Simulation summary

Task: estimate the RS-DDH result for rhombohedral perovskite NbKO3 (biaxially strained by +1% in the (10-10) plane).
Answer: calculated band gap 3.8 eV

Q: What does DFT-HSE06 give for titanium vanadium aluminum carbide (Ti5VAl2C4) (P3m1)?
A: The calculated band gap is 0.0 eV.

Q: What does DFT (LDA) give for rock salt ZnO (Fm-3m) (+0.75% uniaxial deformation along [001])?
A: The calculated band gap is 0.8 eV.
In experiments on unstrained ZnO (phase not stated), the band gap is 3.2 eV (probably optical gap).

Q: What does HISS+SOC give for the W-Pt-Cu compound WPtCu (P4/nmm) (biaxially strained by -2% in the (110) plane)?
A: The calculated band gap is 0.0 eV.